DFT results

We ran DFT-r2SCAN on the (103) surface of WBe8Ge7As16 (I-4) and found that its surface energy is 0.91 J/m². We ran DFT-r2SCAN on the (11-23) surface of HfZrAu2Ga2 (P-6m2) and found that its surface energy is 1.84 J/m².